Computed values

TaNb$_{2}$C$_{3}$ (I4/mmm, #139) | r²SCAN | magnetic moment per atom 0.0 μB/atom
Zr5NiSb3 (P63/mcm) | r²SCAN | magnetic moment per atom 0.0 μB/atom
Cr$_{3}$Si$_{4}$ (I4/mmm, #139) | r²SCAN | magnetic moment per atom 0.0 μB/atom
LiCaAs (P6$_{3}$/mmc, #194) | r2SCAN+rVV10 | magnetic moment per atom 0.0 μB/atom